{"compound": "freestanding (211)-oriented antipolar Pbca Hf0.5Zr0.5O2 thin film with a thickness of 5 cation layers", "system": "indexing cell: 10.0 × 5.2 × 5.1 Å, cation order: alternating Hf/Zr planes, H2O coverage: 4 per 90 Å² cell on each face", "method": "r2SCAN+rVV10", "remark": "not checked against measurements; sensitive to the arrangement of H", "bulk-referenced out-of-plane strain between cation planes 4 and 5 (labeled from the higher-vacuum-level side) [%]": 0.2}